Simulation summary

* YScO<sub>4</sub> in Cm, at 9 GPa: HSE06 hybrid DFT theoretical energy gap 5.5 eV
* Pb<sub>2</sub>MgSnTe<sub>4</sub> in R3m, +2% (11-20) biaxial strain: sX-LDA theoretical energy gap 0.6 eV